DFT results

1. VTaSi (P4/nmm), at the lattice parameters of HfTaSi: DFT (PBEsol) density of states within about 0.2 eV of the Fermi energy 0.960 states/eV per atom, intraband plasma frequency ω_p (isotropic average) 3.352 eV, intraband plasma energy for polarisation parallel to the basal plane 3.749 eV, ω_p ∥ c 2.364 eV, bulk resistivity × MFP, directional mean 13.94 10⁻¹⁶ Ω m², resistivity–mean free path product in the basal plane 12.09 10⁻¹⁶ Ω m²
2. Co2NiSi6 (P-3m1): rSCAN density of states within about 0.2 eV of the Fermi energy 0.209 states/eV per atom